Simulation summary

Task: estimate the r²SCAN result for tetragonal O6Pb2SnTi (P4/mmm, no. 123) (remark: doubtful: it includes the strain energy of another functional's geometry).
Answer: E_f -2.1 eV/atom

Q: What does r²SCAN give for trigonal Cu2NiPdSn4 (P-3m1, no. 164) (remark: doubtful: it includes the strain energy of another functional's geometry)?
A: The E_f is -0.2 eV/atom.

Task: estimate the PBE+U result for Gd3RuRh (P63/m).
Answer: E_f -0.4 eV/atom

Task: estimate the RPBE+D3 result for AlGaAs2 (Pm) (remark: doubtful: it includes the strain energy of another functional's geometry).
Answer: E_f -0.4 eV/atom